Calculations on tetragonal Hg2MgTe4Zn (I-42m) ((001) plane strained biaxially by +3%, remaining dimensions unchanged) with HSE yield a mean nearest-neighbour (NN) spacing of 2.785 angstrom, a shortest center-to-vertex distance in the Zn coordination polyhedron of 2.727 angstrom and a longest Zn–neighbour distance in the first coordination sphere of 2.727 angstrom.

Calculations on trigonal MoN2Ta3 (P3m1) ((0001) plane strained biaxially by +3%, remaining dimensions unchanged) with r²SCAN yield a mean nearest-neighbour (NN) spacing of 2.186 angstrom, a shortest center-to-vertex distance in the Mo coordination polyhedron of 2.173 angstrom and a longest Mo–neighbour distance in the first coordination sphere of 2.173 angstrom.

With r²SCAN, we obtain for monoclinic Ag2NiO4Pb (P2/m) (constrained to the Na2NiPbO4 lattice) a mean nearest-neighbour (NN) spacing of 2.165 angstrom and a ⟨d⟩ from the Ag site to its 6 NNs of 2.448 angstrom.

Calculations on monoclinic C4H10N2S4 (P21/c) (+1.5% [010]/[001] shear strain) with r2SCAN+D3(BJ) yield a mean nearest-neighbour (NN) spacing of 1.218 angstrom, a shortest center-to-vertex distance in the C coordination polyhedron of 1.086 angstrom and a longest C–neighbour distance in the first coordination sphere of 1.459 angstrom.

With r2SCAN+D3(BJ), we obtain for monoclinic Hf2Se4Te2Zr (Cm) (constrained to the Hf2TiSe4Te2 lattice) a mean nearest-neighbour (NN) spacing of 2.690 angstrom and a ⟨d⟩ from the Zr site to its 6 NNs of 2.743 angstrom.

Calculations on triclinic F2KO8RbSe2 (P1) ((010) plane strained biaxially by -3%, remaining dimensions unchanged) with r²SCAN yield a mean nearest-neighbour (NN) spacing of 1.728 angstrom, a shortest center-to-vertex distance in the Rb coordination polyhedron of 2.714 angstrom and a longest Rb–neighbour distance in the first coordination sphere of 3.076 angstrom.

Calculations on tetragonal LuTl6Y (P4/mmm) (+4.5% [100]/[001] shear strain) with r²SCAN yield a mean nearest-neighbour (NN) spacing of 3.248 angstrom, a shortest center-to-vertex distance in the Lu coordination polyhedron of 3.236 angstrom and a longest Lu–neighbour distance in the first coordination sphere of 3.391 angstrom.

Calculations on Ni2PtAl3 (P3m1) (+1% biaxial strain in the (10-10) plane, other dimensions held) with r²SCAN yield a mean nearest-neighbour (NN) spacing of 2.480 angstrom, a shortest center-to-vertex distance in the Ni coordination polyhedron of 2.427 angstrom and a longest Ni–neighbour distance in the first coordination sphere of 2.799 angstrom.